GdLiO₂ (P-1, no. 2) | a learned potential, on a structure that the potential relaxed and DFT didn't | MLIP-relaxed volume (no DFT relaxation): 12.78 Å3/atom | formation energy from a machine-learning potential on its own relaxed structure without DFT relaxation: -3.110 eV atom⁻¹ | MLIP energy above competing phases (MLIP-relaxed structure, no DFT relaxation): 54 meV per atom